1. Ca2CdBi2 (Cmc21): PBEsol E_f -0.69 eV atom⁻¹
2. Ru-Co compound Ru2Co3, (001) slab, thickness ≈ 13 Å, indexed as {110} in the underlying cubic cell, Ir substituted for the outermost Ru: PBEsol vacuum work function 5.01 eV
3. Mg-In compound Mg7In2 (P-31m): PBEsol lowest Γ-point phonon frequency excluding acoustic modes (imaginary reported as negative) 65.22 cm⁻¹
4. fergusonite YNbO4 (C2/c), Pb substituting for Nb, 1 in 4: r²SCAN net μ_spin per cell 1 Bohr magnetons, largest on-site spin moment 0.190 Bohr magnetons
5. CuSO4 (Pnma), neutral Cu vacancy, 48-atom cell: HSE12s (remark: not the ground state) calculated largest Eg near the Fermi energy 4.022 eV, calculated HOMO-LUMO gap 0.022 eV, net μ_spin per cell 9 Bohr magnetons, largest on-site spin moment 0.944 Bohr magnetons
6. Zr2Si (I4/mcm), Al substituting for Zr, 1 in 16: PBEsol substitution energy E_sub 1.27 eV
7. Ta-Mo compound Ta3Mo, (100) slab, thickness ≈ 9 Å, indexed as {110} in the underlying cubic cell, W substituted for the outermost Mo: r²SCAN vacuum work function 4.87 eV
8. Ti-In compound Ti5In2 (C2/m), Ga on the In site, 1 out of 8: PBEsol N(E) within ~0.4 eV of EF 1.134 states/eV per atom
9. Al5N4As (Cm), neutral N vacancy (site 1 of 2), 30-atom cell, chemical potentials of the pure elements: r2SCAN+SOC (remark: doubtful: it includes the strain energy of another functional's geometry) formation enthalpy 4.53 eV
10. cesium silver copper bromide Cs2AgCuBr6 (I4/mmm), (100) face, d_slab = 14.8 Å: HISS+SOC calculated bandgap energy 1.24 eV
11. Fe-Pt-Ni compound FePt4Ni4 (I4/mmm), (110) face, d_slab = 11.1 Å: r²SCAN vacuum work function 5.19 eV
12. Ru-Co-Ni compound Ru2CoNi (P-6m2), (11-20) face, d_slab = 5.2 Å: PBEsol magnetic moment 0.56 Bohr magnetons per atom
13. Ca-Rh-Zn compound Ca2Rh2Zn (C2/c), (100) face, d_slab = 14.1 Å: PBEsol+DMFT largest paramagnetic-state d-shell local moment at long times 0.080 Bohr magnetons, largest instantaneous d-shell moment m_inst 0.999 Bohr magnetons, mass enhancement m*/m 1.107
14. ordered Hf0.5Ti0.5Se2 (Imma), neutral F in an interstitial position, 24-atom host supercell: r2SCAN+rVV10 (remark: doubtful) net μ_spin per cell 0.226 Bohr magnetons, largest on-site spin moment 0.105 Bohr magnetons
15. Bi3AsS3 (010) (P2_1/m), d_slab = 8.2 Å: HISS calculated lowest direct bandgap 1.131 eV
16. hexagonal gallium(II) sulfide, Mn on the Ga site, 1 out of 16: PET-OMat-S (machine-learned potential) (remark: doubtful: it includes the strain energy of another functional's geometry) substitution energy E_sub 1.10 eV
17. Ba-Cu-Al compound BaCu2Al (Pmmn), (010) face, d_slab = 10.4 Å: TM vacuum work function 3.32 eV
18. SrClBr (Pm), neutral Br vacancy (3-fold site), 24-atom host supercell: r²SCAN calculated largest Eg near the Fermi energy 3.851 eV, calculated HOMO-LUMO gap 0.847 eV
19. V-Co-Ga compound VCo2Ga3 (P4/mmm): r²SCAN N(E) within ~0.4 eV of EF 0.569 states/eV per atom
20. lithium peroxide (LiO) (P-6m2), (11-20) face, d_slab = 6.2 Å: HSE06 ionization potential (IP) 4.72 eV
21. Mg-Ru-Ga compound MgRuGa, (100) slab, thickness: approx. 10 Å, indexing: ordered cell: HISS vacuum work function 4.27 eV
22. lanthanum bismuth oxide LaBiO3 (P2_1/c): PBEsol E_f -2.29 eV atom⁻¹
23. zirconium cobalt germanide Zr2CoGe (P2_1/m), (001) face, d_slab = 6.9 Å: vdW-DF-cx N(E) within ~0.2 eV of EF 0.963 states/eV per atom
24. SnGe4Si (Cm): MACE-MPA-0 (machine-learned potential) bulk modulus B 67 GPa
25. La5PSb4 (I4/mmm): PBEsol N(E) within ~0.4 eV of EF 0.213 states/eV per atom
26. Zr-Co-Al compound Zr2Co2Al (P4/mbm): r²SCAN lattice parameter a 6.926 Å, c 3.315 Å
27. Mg-Hf-Ir compound MgHf2Ir3 (P4/mmm), (110) face, d_slab = 8.9 Å: r²SCAN γ_surf 1.94 J/m2
28. La2Pd4Ge3As (P4mm), neutral La vacancy (next to 4 As, 4 Ge and 8 Pd), 30-atom cell, chemical potentials of the pure elements: r²SCAN formation enthalpy 4.67 eV
29. NaScP2S6 (Fdd2), Ge on the P site, x_Ge = 25%: r²SCAN lattice parameter a 8.212 Å, lattice parameter b 11.37 Å, c 21.99 Å, average of the 4 shortest interatomic distances from the doping site 2.247 Å, change in cell volume per atom 1.086 %
30. Ti6BP2 (10-10) (P-62m), d_slab = 16.9 Å: HSE06 vacuum work function 3.68 eV
31. Ba6PtAs2 (P-1), Pd substituting for Pt, 1 in 4: r2SCAN+rVV10 N(E) within ~0.4 eV of EF 0.647 states/eV per atom
32. strontium magnesium tin silicide SrMg2SnSi (I4mm), Sb on the Sn site, 1 out of 5: r²SCAN substitution energy E_sub -0.40 eV